First-principles data

PBE predicts that Si3GeN4O2 in P1 has a Si2N2O–Ge2N2O mixing energy (Cmc21 endmembers as reference) of 2.715 meV/atom.
RPBE predicts that SiGeN2O in P21 (remark: doubtful: it includes the strain energy of another functional's geometry) has a Si2N2O–Ge2N2O mixing energy (Cmc21 endmembers as reference) of 4.928 meV/atom.